First-principles data

Within MACE-MPA-0 (machine-learned potential), AlBi2Ga (Cm, #8) is found to have a G_H of 17.30 GPa, a Young's modulus (Voigt–Reuss–Hill average) of 45.93 GPa, a ν_VRH of 0.327, a v_L (polycrystal) of 3.225 km/s, a polycrystalline transverse sound velocity of 1.634 km/s and a Debye temperature derived from elastic moduli of 170.1 K.

Within DFT-PBEsol, cubic BaO3Ti (Pm-3m, #221) (+2.4% biaxial strain in the (001) plane) is found to have a theoretical bandgap of 1.64 eV. As measured, unstrained BaO3Ti (Pm-3m) has a band gap of 3.41 eV (thermal gap from high-temperature equilibrium conductivity (above 600 C), conductivity minimum vs PO2).

Within DFT-PBE, Fe3SiSn (R3m, #160) (+2% biaxial strain in the (0001) plane) is found to have an electronic DOS in a window of about ±0.2 eV centered on the Fermi energy of 0.631 states/eV per atom, a spin polarisation near the Fermi level of -2.76 %, a largest on-site spin moment of 2.051 μB, a total energy per atom referenced to zero strain of 9.769 meV/atom and an average in-plane normal stress (+ tensile, − compressive) of 5.430 GPa.

Within PET-MAD-S 1.6 (machine-learned potential), GaInPSb (Pmm2, #25) (+1.6% biaxial strain in the (010) plane, other dimensions held) is found to have a lowest Γ-point phonon frequency excluding acoustic modes (imaginary reported as negative) of 66.86 cm⁻¹.

Fe2GeTa3 (Fd-3m, #227) was studied in DFT-PBE, where its magnetic moment per atom equals 0.17 Bohr magnetons per atom.

N2OSi2 (Cmc2_1, #36) (at 16 GPa) was studied in PET-OMAD-S (machine-learned potential), where its lowest Γ-point phonon frequency excluding acoustic modes (imaginary reported as negative) equals 209.5 cm⁻¹.

O6RuSr2Ti (P4/mmm, #123) (+1.6% biaxial strain in the (001) plane) was studied in DFT-PBEsol, where its electronic DOS in a window of about ±0.2 eV centered on the Fermi energy equals 0.390 states/eV per atom, its total energy per atom referenced to zero strain equals 6.926 meV/atom and its average in-plane normal stress (+ tensile, − compressive) equals 6.001 GPa.

rhombohedral AlBiO3 was studied in SevenNet-0 (machine-learned potential), where its average volume per atom equals 11.3 Å³/atom.

HfSnSi2O8 (I-4m2) was studied in DFT-PBE, where its formation enthalpy equals -2.64 eV atom⁻¹.

Ba2S6TiV (P-3m1, #164) (-1% biaxial strain in the (0001) plane) was studied in DFT-PBE, where its magnetic moment per atom equals 0.03 Bohr magnetons per atom.

AsBrPbSr (Pmm2, #25) was studied in PBE+D3(BJ), where its orientationally averaged effective hole mass (harmonic average) equals 0.855 m_0.

Within GW (G₀W₀@PBEsol), 2H-Se2W is found to have a theoretical direct band gap of 1.981 eV. In experiments on it, the smallest direct gap is 1.78 eV (2H, single crystal, 117 K, A exciton series limit, n = 2 to 5, thickness above 200 nm, exciton absorption series).